Q: What does HSE06 on r2SCAN geometries give for a hydroxyl's H at interstitial H (charge -1; with two electrons trapped on metals) in amorphous InGaZnO4 of low density (5.53 g/cm³) (remark: such values missed their lab check, which had only other elements; a learned potential made the glass; some sites may ionize in a larger cell; some sites aren't minima in HSE06; most sites include a lasting rearrangement of the glass; most sites are probably less stable than at charge +1)?
A: The size of the quadrupole coupling C_Q of ²H (mean over the 3 sites where its O is bonded to 3 In) is 0.259 MHz, the avg. absolute ²H QCC (C_Q, 4 sites, attached O bonded to 1 In + 1 Ga) is 0.218 MHz, the size of the quadrupole coupling C_Q of ²H (mean over the 3 sites where its O is bonded to 1 In, 1 Ga and 1 Zn) is 0.258 MHz and the avg. absolute ²H QCC (C_Q, 3 sites, attached O bonded to 1 In + 1 Zn) is 0.266 MHz.